Simulation summary

A rhodium interstitial defect (Rh_i) in corundum (alumina) (spin-1/2 center with charge +2 and approximate inversion symmetry (Ci)) was studied in HSE, where its net spin on all the Al atoms equals -0.01 electrons, its net spin on all the O atoms equals 0.29 electrons and its net spin on all the Rh atoms equals 0.71 electrons.